compound; space group; theory; largest atom-resolved magnetic moment [Bohr magnetons]; volume magnetization μ_0M [T]; lowest energy among non-FM spin configurations, referenced to FM [meV per magnetic atom]
LuY7Cr8Te8O48; P-1; r2SCAN+U; 2.42; 0.00; -5